Computed values

Calculations on near-interface N_O plus F in an a-SiO2/a-InGaZnO4 stack (1.3 angstroms inside the InGaZnO4 (amorphous) from interface 1) with HISS (remark: one site in one model; includes a wider rearrangement of the stack; an unsure charge correction; its depth differs with its charge; the same calculation in HSE06 missed its lab check) yield a defect level (+6/+4) above E_V of a-InGaZnO4 of 1.43 eV and a defect level (+4/+2) above E_V of a-InGaZnO4 of 2.36 eV.